1. CdGe2O5 (P-1): AK13 average electron effective mass 0.32 m₀
2. Sr$_{3}$Al$_{2}$O$_{6}$ (I4/mmm), +2.4% (100) biaxial strain: DFT-LDA average electron effective mass 0.51 m₀
3. SrC$_{4}$O$_{4}$ (I4$_{1}$/amd): MS0 average electron effective mass 2.73 m₀
4. InAl$_{3}$P$_{3}$Sb (Pmm2): r²SCAN average electron effective mass 0.30 m₀
5. Ga$_{2}$SiO$_{5}$ (Pnma): GGA-PBEsol average electron effective mass 0.34 m₀
6. K$_{2}$CdTiO$_{4}$ (I-4), under +3.38% shear between [001] and [110]: vdW-DF-C09 (remark: doubtful: the differences between the cells may be largely numerical noise or rounding) average electron effective mass 0.68 m₀
7. FeC$_{4}$O$_{4}$ (Ibam), uniaxial [100] strain of +2%, laterally clamped: r2SCAN+rVV10 (remark: doubtful) average electron effective mass 6.79 m₀
8. Mg$_{3}$CdTi$_{4}$N$_{8}$ (P1): GGA-PBEsol average electron effective mass 1.10 m₀
9. cinnabar (HgS), under +1.5% shear between [1-100] and [11-20]: HSE06+D3 average electron effective mass 0.54 m₀; vs measured: unstrained HgS (β, F-43m): electron mass 0.028 m_e
10. C$_{4}$H$_{10}$Se (P2$_{1}$), pressurized to 2 GPa: rVV10 average electron effective mass 0.97 m₀
11. SnGe$_{3}$Se$_{3}$Te (Pm), under +1.12% shear between [010] and [100]: rev-vdW-DF2 average electron effective mass 0.19 m₀
12. KLiSn$_{4}$Br$_{10}$ (I422): GGA-PBEsol (remark: doubtful) average electron effective mass 0.39 m₀
13. OsTlBr$_{6}$ (R-3m), -1.5% strain applied along the [11-20] axis: r²SCAN (remark: doubtful) average electron effective mass 2.08 m₀
14. MgCd3Te4 (I-42m), -0.75% biaxial strain in the (110) plane: r²SCAN average electron effective mass 0.13 m₀
15. BaNiF6 (R-3m), +4.5% biaxial strain in the (0001) plane: HSE (remark: doubtful) average electron effective mass 2.26 m₀
16. AlHf$_{2}$NbO$_{8}$ (I-4m2): SCAN average electron effective mass 1.18 m₀